Q: What does r²SCAN+rVV10 give for the band of the C-H stretch of CH bonded to two C and Ir (mixed with the antisymmetric C-H stretch of CH2 bonded to two C; 5 modes per cell) at the reacting site after the step O-H* + Ir(EtCp)(cod) → O-Ir(cod)* + EtCpH (cod = 1,5-cyclooctadiene) on SiO2(101) (α-cristobalite, 4.9 single silanols/nm²) (cell area 1.6 nm²) (remark: such values missed their lab check in r2SCAN+rVV10; the product may have lower forms)?
A: The lowest harmonic normal-mode frequency within the band is 3025 1/cm, the harmonic wavenumber of the highest mode in the band is 3085 1/cm, the ω_harm for an E-field along the surface normal is 3072 1/cm and the harmonic wavenumber for an electric field parallel to the surface is 3056 1/cm.